r2SCAN run on zircon (ZrSiO₄), Fᵢ migration, path: the lowest for long-range travel along one line, charge +1 (remark: a rival form or path lies close; not checked against measurements) finished: volume of migration, defined as +∂E_m/∂p = -2.7 Å^3, dE_m/dε for in-plane biaxial strain, (001) plane (ε > 0 in tension) = -26 meV/%, (∂E_m/∂ε)_min over orientations, uniaxial stress along [100], tension positive = -61 meV/%, maximum strain derivative of the migration barrier over orientations, uniaxial stress along [100] (tensile strain positive) = 36 meV/%
PBEsol run on Si2N2O [Cmc21], C migration by the vacancy mechanism, path: the lowest for long-range travel along one line, on N's site, paired with a vacancy of N, charge 0 (remark: a rival form or path lies close; not checked against measurements) finished: volume of migration, defined as +∂E_m/∂p = 5.7 Å^3, dE_m/dε for in-plane biaxial strain, (001) plane (ε > 0 in tension) = -103 meV/%, change in migration barrier per unit tensile strain, uniaxial stress along [100] = -63 meV/%
PBEsol run on zinc-blende gallium arsenide [F4̄3m, cubic], Niᵢ migration, path: the lowest for long-range travel, charge 0 (remark: the same calculation in r2SCAN missed its lab check) finished: volume of migration, defined as +∂E_m/∂p = -2.4 Å^3, minimum ∂E_m/∂ε_biax over orientations, (001) plane, tensile strain positive = 11 meV/%, dE_m/dε for in-plane biaxial strain, (001) plane (ε > 0 in tension, max. over orientations) = 13 meV/%, (∂E_m/∂ε)_min over orientations, uniaxial stress along [110], tension positive = -7 meV/%, maximum strain derivative of the migration barrier over orientations, uniaxial stress along [110] (tensile strain positive) = 19 meV/%
r2SCAN run on CaF₂ (calcium fluoride) [Fm3̄m, cubic], Niᵢ migration, path: the lowest for long-range travel, charge +2 (remark: a rival form or path lies close; not checked against measurements) finished: volume of migration, defined as +∂E_m/∂p = 12.5 Å^3
PBEsol run on cubic scandium oxide, vacancy-assisted diffusion of substitutional gallium on scandium sites, path: the lowest for long-range travel, charge -3 (remark: a rival form or path lies close; not checked against measurements) finished: volume of migration, defined as +∂E_m/∂p = -2.1 Å^3, minimum ∂E_m/∂ε_biax over orientations, (001) plane, tensile strain positive = -26 meV/%, dE_m/dε for in-plane biaxial strain, (001) plane (ε > 0 in tension, max. over orientations) = 128 meV/%, (∂E_m/∂ε)_min over orientations, uniaxial stress along [110], tension positive = -51 meV/%, maximum strain derivative of the migration barrier over orientations, uniaxial stress along [110] (tensile strain positive) = 92 meV/%
PBEsol run on θ-Al2O3 [C2/m], S migration by the vacancy mechanism, path: the lowest for long-range travel along one line, on O's site, paired with a vacancy of O, charge +2 (remark: a rival form or path lies close; not checked against measurements) finished: volume of migration, defined as +∂E_m/∂p = -4.9 Å^3, dE_m/dε for in-plane biaxial strain, (001) plane (ε > 0 in tension) = 183 meV/%, change in migration barrier per unit tensile strain, uniaxial stress along [100] = 213 meV/%